DFT results

a-InGaZnO₄, O atom (bonded to 3 In and 1 Zn; 2.39 Å from the defect) at interstitial H (charge -1; as H on metal; nearest metals Ga at 1.6 Å, In at 2.5 Å, In at 2.8 Å, In at 3.1 Å and Ga at 3.2 Å)
functional: HSE06 on r2SCAN geometries
remark: such values missed their lab check; a learned potential made the glass; usually not the lowest form at this charge
¹⁷O quadrupole coupling constant (C_Q): -2.89 MHz

Ge–O bond cleavage in Ge(OH)F₂-OGe(OH)₃ (a cluster model of GeO₂) by F⁻ in aqueous solution, 3 further explicit waters, etchant at 1 mol/L, associative path
functional: LC-ωPBE-D3(BJ)/SMD//B3LYP-D4
remark: this method missed its lab check
maximum Gibbs energy rise from the reactants or any minimum to a later transition state at 25 °C: 22.8 kJ/mol
base-10 logarithm of the per-bond Eyring rate in s⁻¹ at 25 °C and an etchant concentration of 1 mol L⁻¹: 8.8

zincblende GaP (F4̄3m, No. 216), B_Ga defect, neutral
functional: r²SCAN
distance of the boron atom from its nominal lattice position: 0.00 Å

Mo(NH2)F adsorbed on Mo/N-terminated β-Mo2N(001)
functional: rev-vdW-DF2
net adsorbate charge (Bader partitioning of the electron density): -0.54 e
Δφ on adsorption at 1.08 nm² per adsorbate: -0.34 eV
highest-frequency harmonic mode of the adsorbate: 3401 cm^-1

Mo(NMe2)4 adsorbed on diamond(100)-(2×1), with one H on each dimer atom, coverage 0.99 per nm², intact
functional: RPBE-D3//r2SCAN+rVV10
remark: not checked against measurements
adsorbate binding energy Eb (more negative = stronger binding): -0.61 eV

alpha-Ga₂O₃ (R3̄c, No. 167)
functional: r²SCAN
on-site IFC of Ga (softest axis): 15.2 eV/Å²
intermediate principal value of the onsite force-constant tensor Φii of the gallium atom: 19.5 eV/Å²
maximum principal value of the onsite force-constant tensor Φii of the gallium atom: 19.5 eV/Å²

reaction Mo(CH2CHCH2)Cp(CO)2* + H* → Mo(CH2CHCH2)(CO)2* + CpH* on Mo(321)
functional: rev-vdW-DF2
remark: this method puts whole depositions too far uphill
energy of reaction with all species adsorbed separately: -0.38 eV

the gas-phase ion-pair formation e⁻ + AlHF → AlH⁺ + F⁻ + e⁻
functional: B2GP-PLYP-D3(BJ)//ωB97X-D3(BJ)
remark: not checked against measurements
thermochemical onset at 0 K: 10.06 eV